Formula	Functional	Specific interfacial energy [J m⁻²]
Cr on CdZnTe2(001)	DFT-r2SCAN	2.10
ZnS (001)–Sc interface	DFT-r2SCAN	-3.06